interstitial B at the MoSi2(110)/TaN(0001) coincidence interface (tetragonal MoSi2, Ta-terminated WC-type TaN), 1 solute per 0.71 nm², 4:9 surface unit cell match, twist angle 0.1°, TaN strain 2.8% and 2.5% by RPBE (remark: not checked against measurements; an idealized interface, with no sites tried inside the TaN) => most negative segregation energy from an interstitial site in bulk MoSi2 (negative if segregation is favoured) -1.77 eV